CaHfGe2O7 [C2, No. 5] was studied in r2SCAN (remark: signs depend on the cell's orientation), where its 63 component of the linear electro-optic tensor r equals 0.28 pm/V and its 12 component of the linear electro-optic tensor r equals -0.09 pm/V.

Within r2SCAN, BaNd2ZnO5 [I4/mcm] (at 600 K) is found to have a phonon frequency below which 50% of the heat is carried of 55 cm-1 and a phonon frequency below which 90% of the heat is carried of 235 cm-1.